Compound; Case; Functional; Remark; Heat of reaction at 298 K (ΔH) [eV]
reaction Co(iPr-amd)2(g) + 24 N2O(g) → Co(s) + 12 CO2(g) + 4 HCN(g) + 15 H2(g) + 24 N2(g); iPr-amd: N,N'-diisopropylacetamidinate; ωB97M-V with measured sublimation enthalpies; this method missed its lab check; -62.58
the reaction 1/4 [Al(CH3)2Cl]2(g) + 1/4 [CuCl]4(g) → Cu(s) + 1/2 AlCl3(g) + CH3(g); -; ωB97M-V with measured sublimation enthalpies; this method missed its lab check; 1.17
reaction Rh(CH2CHCH2)(CO)2(g) + 7/2 H2(g) → Rh(s) + 2 CO(g) + 3 CH4(g); -; CCSD(T) with measured sublimation enthalpies; -; -2.61